Calculated properties

| Crystal | Space group | Case | Method | Remark | Result |
|---|---|---|---|---|---|
| AlPt2MgCa(100) surface | I-4m2, tetragonal | 8.2 Å thin film | r²SCAN | - | mean NN distance 2.601 Å; geometric slab thickness excluding atomic radii 6.576 Å; shortest interatomic distance 2.442 Å |
| Sn6V6Hf(10-11) surface | P6/mmm, hexagonal | 4.1 Å thin film | r²SCAN | - | mean NN distance 2.592 Å; geometric slab thickness excluding atomic radii 3.813 Å; shortest interatomic distance 2.338 Å |
| CaNbO4 | P-1 | (110) surface, 7.5 Å film | r²SCAN | - | mean NN distance 1.875 Å; geometric slab thickness excluding atomic radii 6.077 Å; shortest interatomic distance 1.452 Å |
| CaRbCl3(100) surface | P4/mbm, tetragonal | 7.4 Å thin film | HSE | - | mean NN distance 2.774 Å; geometric slab thickness excluding atomic radii 6.556 Å; shortest interatomic distance 2.588 Å |
| AgCuAu2Sn2 | Immm | (100) surface, 6.0 Å film | r²SCAN | - | mean NN distance 2.703 Å; geometric slab thickness excluding atomic radii 4.080 Å; shortest interatomic distance 2.634 Å |
| Ba2N2At(010) surface | C2/c, monoclinic | 6.6 Å thin film | r²SCAN | - | mean NN distance 2.289 Å; geometric slab thickness excluding atomic radii 5.565 Å; shortest interatomic distance 1.261 Å |
| LaZn2As2 | - | (10-11) film, about 10 Å thick (on the ordered crystal's own axes), with Li for the outermost Zn | GGA-PBEsol | - | mean NN distance 2.601 Å; out-of-plane distance between the outermost atoms 7.903 Å; dNN between a substituted site and the rest of the film 2.504 Å |
| RbCaSb | - | (100) film, about 11 Å thick, with Mg for the outermost Ca | GGA-PBEsol | - | mean NN distance 3.174 Å; out-of-plane distance between the outermost atoms 8.022 Å; dNN between a substituted site and the rest of the film 2.932 Å |
| B4P2AsSb | R3m | (11-20) surface, 5.1 Å film | r²SCAN | - | mean NN distance 1.990 Å; geometric slab thickness excluding atomic radii 4.272 Å; shortest interatomic distance 1.885 Å |
| SnNi2Te2 | P6_3/mmc, hexagonal | freestanding sheet, 2 ML | r2SCAN+D3(BJ) | - | mean NN distance 2.544 Å; out-of-plane distance between the outermost atoms 13.21 Å; mean layer spacing 8.017 Å |
| CuPdSrAsSb(100) surface | P4/nmm, tetragonal | 9.0 Å thin film | r²SCAN | - | mean NN distance 2.684 Å; geometric slab thickness excluding atomic radii 7.268 Å; shortest interatomic distance 2.472 Å |
| Pb4SSe2Te(110) surface | P4/mmm, tetragonal | 15.4 Å thin film | HSE | - | mean NN distance 2.948 Å; geometric slab thickness excluding atomic radii 12.96 Å; shortest interatomic distance 2.778 Å |
| V5Se2S2 | C2/m | (001) surface, 6.4 Å film | r²SCAN | doubtful | mean NN distance 2.394 Å; geometric slab thickness excluding atomic radii 4.672 Å; shortest interatomic distance 2.324 Å |
| Ga2InPtLa(100) surface | P4/nmm, tetragonal | 6.6 Å thin film | r²SCAN | - | mean NN distance 2.706 Å; geometric slab thickness excluding atomic radii 5.223 Å; shortest interatomic distance 2.475 Å |
| ScNaS2(11-20) surface | R-3m, rhombohedral | 3.7 Å thin film | HSE | - | mean NN distance 2.508 Å; geometric slab thickness excluding atomic radii 2.149 Å; shortest interatomic distance 2.417 Å |
| LaCuAlSi2 | I-4m2 | (100) surface, 8.1 Å film | r²SCAN | - | mean NN distance 2.576 Å; geometric slab thickness excluding atomic radii 6.761 Å; shortest interatomic distance 2.387 Å |
| Pb2Lu(101) surface | I4/mmm, tetragonal | 10.9 Å thin film | r²SCAN | - | mean NN distance 3.225 Å; geometric slab thickness excluding atomic radii 9.430 Å; shortest interatomic distance 3.181 Å |
| In2Au3Pd6Sb(001) surface | Immm, orthorhombic | 12.9 Å thin film | r²SCAN | - | mean NN distance 2.740 Å; geometric slab thickness excluding atomic radii 11.12 Å; shortest interatomic distance 2.646 Å |
| Ga2Co4Mn2C | - | (101)-oriented film, roughly 8 angstroms thick, using the ordered phase's crystallographic axes, outermost cobalt atoms replaced by rhodium | GGA-PBEsol | - | mean NN distance 2.060 Å; out-of-plane distance between the outermost atoms 7.364 Å; dNN between a substituted site and the rest of the film 2.020 Å |
| Cu3Sr(11-20) surface | R-3m, rhombohedral | 6.2 Å thin film | r²SCAN | - | mean NN distance 2.542 Å; geometric slab thickness excluding atomic radii 4.411 Å; shortest interatomic distance 2.379 Å |
| In3Pt2Ca3(10-10) surface | P-62m, hexagonal | 6.4 Å thin film | r²SCAN | - | mean NN distance 2.813 Å; geometric slab thickness excluding atomic radii 4.965 Å; shortest interatomic distance 2.764 Å |
| Sn2Au2Pd(001) surface | C2/c, monoclinic | 9.8 Å thin film | r²SCAN | - | mean NN distance 2.755 Å; geometric slab thickness excluding atomic radii 8.307 Å; shortest interatomic distance 2.669 Å |
| ZrNb2Mo2 | Cmcm | (001) surface, 4.7 Å film | r²SCAN | - | mean NN distance 2.617 Å; geometric slab thickness excluding atomic radii 2.835 Å; shortest interatomic distance 2.536 Å |
| GaCr2C(11-20) surface | R-3m, rhombohedral | 7.1 Å thin film | GGA-PBEsol | - | mean NN distance 2.085 Å; geometric slab thickness excluding atomic radii 5.687 Å; shortest interatomic distance 1.890 Å |